LiYW2O8 in P2/c, neutral Li vacancy, 48-atom cell by HSE06 -> calculated maximum bandgap in the neighbourhood of the Fermi energy 4.237 eV, calculated energy gap between occupied and unoccupied states 0.000 eV, cell spin magnetic moment 1 μB, largest single-site spin moment (m_max) 0.279 μB